First-principles data

Within r2SCAN, GaNi4Zr2Sb (space group C2/m) is found to have a volume of 15.1 Å³ per atom.